Computed values

With DFT (r2SCAN), we obtain for SiGeO4 in I-4 (1 + 1 superlattice) a density of 2.973 g/cm³, a mean distance to the nearest neighbour of 1.641 Å, a lattice constant a of 4.968 Å, a lattice constant c of 7.454 Å, a mean distance from Si to its 4 nearest neighbours of 1.622 Å and a mean distance from Ge to its 4 nearest neighbours of 1.738 Å.

Calculations on Pt₃Al in Fm3̄m (on the lattice of Cu3Al) with hybrid DFT (HSE06) (remark: without LO-TO splitting) yield a highest zone-center phonon of 328 cm-1.

With DFT (r2SCAN), we obtain for IrCu in I4₁/amd (on the lattice of IrRh) a mean distance to the nearest neighbour of 2.701 Å and a mean distance from the Cu site to its 12 nearest neighbours of 2.701 Å.

Calculations on ScAlO₃ in R3̄c with DFT (PBEsol) yield a lowest optical phonon at the zone centre (negative if imaginary) of -204.2 cm⁻¹, a mean electronic relative permittivity of 4.603, a long-wavelength refractive index (mean over directions) of 2.145 and a birefringence (extraordinary less ordinary index) of -0.088.

With SevenNet-0 (machine-learned potential), we obtain for BaMg₂P₂O₈ in R3̄ a lowest optical phonon at the zone centre (negative if imaginary) of 77.37 cm⁻¹.

Calculations on ordered In₀.₂₅Ga₀.₇₅P₀.₅Sb₀.₅ in P4̄m2 with DFT (PBEsol) yield a bulk modulus of 61 GPa.

With DFT (PBEsol), we obtain for ordered AlP₀.₅Sb₀.₅ in P3m1 (-1.5% uniaxial strain along [11-20]) a lowest optical phonon at the zone centre (negative if imaginary) of 60.05 cm⁻¹, a mean lattice thermal conductivity at 300 K of 25.73 W/(m K), a lattice thermal conductivity across the c axis at 300 K of 29.20 W/(m K), a lattice thermal conductivity along the c axis at 300 K of 18.78 W/(m K) and a mean lattice thermal conductivity at 300 K with a single isotope of each element of 26.11 W/(m K).

Calculations on Cs₃La₃Te₂S₄ in P1 with vdW-DF (remark: doubtful) yield a hole mass (harmonic mean over directions) of 1.497 m_e.